Simulation summary

compound  symmetry  case  method  remark  result
Sc8AlInN10  P2/m  +3% biaxial strain in the (001) plane  PET-MAD-S 1.6 (machine-learned potential)  -  energy relative to the unstrained cell 28.43 meV/atom; mean in-plane stress, positive in tension 12.98 GPa
ordered Sc0.6Ga0.4N  I4/mmm, No. 139  -2.4% (001) biaxial strain  DFT-PBE  doubtful  energy relative to the unstrained cell 15.19 meV/atom
MnWCoNi  Fmmm, No. 69  +1.5% equibiaxial strain in (001), other strain components zero  vdW-DF-cx  doubtful: it includes the strain energy of another functional's geometry  energy relative to the unstrained cell -12.87 meV/atom
Nb3TiO8  C2/m, No. 12  -1.5% (001) biaxial strain  MACE-MPA-0 (machine-learned potential)  -  energy relative to the unstrained cell 3.823 meV/atom; mean in-plane stress, positive in tension -3.424 GPa
CaCl2  -  sheet, uniaxial strain εyy = +3%, y in-plane and ⊥ shortest lattice vector  SevenNet-l3i5 (machine-learned potential)  -  energy relative to the unstrained cell 3.007 meV/atom; uniaxial stress, positive in tension 0.645 N/m
HfSSe  P21/m, No. 11  under uniaxial strain of +1.6% in the [001] direction  PBE+D3(BJ)  -  energy relative to the unstrained cell 2.130 meV/atom; uniaxial stress, positive in tension 1.911 GPa
Al3B5C  Amm2, No. 38  +1.5% (001) biaxial strain  PET-OMAD-S (machine-learned potential)  -  energy relative to the unstrained cell 5.148 meV/atom; mean in-plane stress, positive in tension 6.302 GPa
HfWN2  P-6m2  +3% biaxial strain in the (0001) plane  DFT (r2SCAN)  doubtful  energy relative to the unstrained cell 35.18 meV/atom
Cu2TlSe2  I4/mmm, No. 139  +2.4% equibiaxial strain in (100), other strain components zero  PET-MAD-S 1.6 (machine-learned potential)  -  energy relative to the unstrained cell 6.392 meV/atom; mean in-plane stress, positive in tension 1.906 GPa
In2PAs  R3m  +2.4% biaxial strain in the (0001) plane, other dimensions held  PET-OMAD-S (machine-learned potential)  -  energy relative to the unstrained cell 13.02 meV/atom; mean in-plane stress, positive in tension 3.067 GPa
ordered Cd0.5Zn0.5Te  P3m1, No. 156  +3% (0001) biaxial strain  PET-OMAD-S (machine-learned potential)  -  energy relative to the unstrained cell 12.89 meV/atom; mean in-plane stress, positive in tension 2.154 GPa
Fe3Pt2Ni3  Pmmm  +3% shear strain between [100] and [010]  EAM (force field)  -  energy relative to the unstrained cell 2.852 meV/atom; shear stress 2.618 GPa
2H-WSe2  P63/mmc  +0.8% uniaxial strain along [1-100]  MACE-MPA-0+D3(BJ) (machine-learned potential)  -  energy relative to the unstrained cell 0.752 meV/atom; uniaxial stress, positive in tension 1.433 GPa
ordered Si0.5Ge0.5  Cm, No. 8  +3% uniaxial deformation along [100], cell otherwise fixed  GFN1-xTB (tight binding)  -  energy relative to the unstrained cell 9.016 meV/atom; uniaxial stress, positive in tension 3.751 GPa
Si4GeSn3  Cmm2  -0.8% biaxial strain in the (001) plane  PET-OMAD-S (machine-learned potential)  -  energy relative to the unstrained cell 0.832 meV/atom; mean in-plane stress, positive in tension -0.696 GPa
Li4Cu2GeSb  P-4m2, No. 115  +3.6% equibiaxial strain in (100), other strain components zero  MACE-MPA-0 (machine-learned potential)  -  energy relative to the unstrained cell 15.56 meV/atom; mean in-plane stress, positive in tension 4.278 GPa